First-principles data

HfNiSi₂ (space group No. 123) by PBEsol -> density of states N(E) averaged over approximately E_F ± 0.2 eV 0.458 states/eV per atom, average band velocity magnitude at E_F 5.174 10⁵ m/s
HfSnS₂Se₂, isolated sheet, uniaxially strained in-plane by -2%, normal to a shortest lattice vector by MS2 (remark: doubtful) -> electron affinity 6.09 eV
GeSi₂O₆ (space group No. 5), under biaxial strain of +1% in the (001) plane, other dimensions fixed by mBJ -> CBM effective mass 0.64 m_e
PbCdS2 (space group R-3m) by PBEsol -> stiffness matrix element C33 100.8 GPa, stiffness matrix element C44 32.77 GPa, Poisson's ratio (Voigt–Reuss–Hill average) 0.329, polycrystalline longitudinal sound velocity 3.919 km s⁻¹, polycrystalline shear wave velocity 1.978 km s⁻¹, elastic Debye temperature θ_D 233.7 K
AuInSTe (space group R3m) by r2SCAN+rVV10 -> theoretical band-gap energy 0.00 eV
CoPt (space group Pm-3m) by LDA -> magnetic moment 1.03 μB/atom [measured: CoPt (L1_0, P4/mmm): saturation moment per atom = 0.95 μB (sample only partially ordered, neutron diffraction)]
ordered HgSe₀.₅Te₀.₅ (space group No. 160), in the Cd₂SeTe lattice by PBE+D4 -> min. optical phonon freq. at Γ (imag. as negative) 11.64 1/cm
AuCuSn₈ (space group No. 21) by PBE+D3(BJ) -> V/N 24.9 Å3/atom
CsGeI₂Br (space group No. 47), (001)-plane biaxial strain: +2% by PET-OMAD-S (machine-learned potential) (remark: without LO-TO splitting) -> top zone-centre optical mode 136 1/cm
Ti₂TaWRu₄ (space group No. 123) by PBE -> density of states N(E) averaged over approximately E_F ± 0.2 eV 1.249 states/eV per atom
Ba₂ZrTiO₆ (space group No. 38), (001)-plane biaxial strain: +3% by PBEsol -> mean in-plane stress (negative in compression) 8.301 GPa
Li₂VNbO₆ (space group No. 148) by PBE -> V/N 10.1 Å3/atom